Simulation summary

[r2SCAN+rVV10] BaGeO3 (barium germanate) (P-1): mean atomic volume = 17.1 Å³ per atom
[phonons alone in PBEsol, at 300 K] NiRuBe2 (Fm-3m): electron mean free path λ (300 K) = 6.3 nm